Simulation summary

the reaction Ru(Me-amd)2(CO)2* → Ru(Me-amd)(CO)2* + Me-amd* on Ru(10-15) precovered with 1.8 Me-amd per nm², 1.69 nm² cell, Me-amd: N,N'-dimethylacetamidinate | RPBE//rev-vdW-DF2 (remark: the barrier may be far too high, as the path may not begin at the reactant's lowest pose; the top lies below the separated reactants or products) | ETS relative to the gas-phase reactant 0.92 eV
the reaction Rh(C2H4)2(acac)* → Rh(C2H4)2* + acac* on Rh(211) precovered with 1.7 acac per nm², 1.78 nm² cell, acac: acetylacetonate | rev-vdW-DF2 (remark: this method missed its lab check on clean surfaces' barriers; a lower path may have been missed; any barrier to entering the layer is left out; DFT didn't follow the whole path) | ETS relative to the gas-phase reactant -0.81 eV
reaction HI* → H* + I* on Mo(110) precovered with 2.3 (Cp) per nm², 1.75 nm² cell | rev-vdW-DF2 (remark: this method missed its lab check on clean surfaces' barriers; any barrier to entering the layer is left out; the saddle is mainly another motion than the bond's breaking) | ETS relative to the gas-phase reactant -0.85 eV
reaction Ru(acac)3* → Ru(CH3C(O)CC(CH3)O)(acac)2* + H* on Al-terminated RuAl(100) precovered with 2.5 CH3 per nm², 1.61 nm² cell, acac: acetylacetonate | rev-vdW-DF2 (remark: this method missed its lab check on clean surfaces' barriers; any barrier to entering the layer is left out) | ETS relative to the gas-phase reactant -1.53 eV
dissociation of adsorbed CH3CH(CH3)OH into adsorbed CH3C(CH3)OH and H on the Ir(111) surface precovered with 1.9 MeCp ligands per nm², 1.61 nm² cell | RPBE//rev-vdW-DF2 (remark: any barrier to entering the layer is left out) | ETS relative to the gas-phase reactant 1.39 eV
the reaction NiCp(NO)* → Ni(NO)* + (Cp)* on Ni/Si-terminated NiSi(111) precovered with 2.6 N(CH3)2 per nm², 1.16 nm² cell | RPBE//rev-vdW-DF2 (remark: the layer rearranges into a higher form than its reference, and a lower one may exist; the path may rise further; only an estimate, as no saddle converged) | ETS relative to the gas-phase reactant 1.82 eV
surface step SiH3CH3* → CH3* + SiH3* on Si-terminated C54-TiSi2(111) with a preadsorbed CH3CH(CH3)O coverage of 4.4 nm⁻², 1.36 nm² cell | r2SCAN+rVV10//rev-vdW-DF2 (remark: the same calculation in rev-vdW-DF2 missed its lab check on clean surfaces' barriers; the layer has a lower arrangement that the search missed; the surface itself rearranges; counts from the reactant's rearranged layer; the top may be too high, as its layer is in a higher form than the reactant's; the search may have missed a lower arrangement of the layer) | ETS relative to the gas-phase reactant 1.82 eV
reaction HCl* → Cl* + H* on Si-terminated IrSi(011) (axes b < a < c) precovered with 8.9 Cl per nm², 1.57 nm² cell | optB88-vdW//rev-vdW-DF2 (remark: the same calculation in rev-vdW-DF2 missed its lab check on clean surfaces' barriers; any barrier to entering the layer is left out) | ETS relative to the gas-phase reactant 0.08 eV